compound, symmetry, functional, result
R-3m Sb2Te2Se(0001) on F-43m GaAs(111)B, -, r²SCAN+rVV10 with HSE06 band edges, band offset VBM(film) − VBM(substrate) -0.461 eV; band offset CBM(film) − CBM(substrate) -1.56 eV
LiGeTe2, P-1, HSE06, calculated Eg (direct) 1.25 eV; calculated Eg (with SOC) 1.04 eV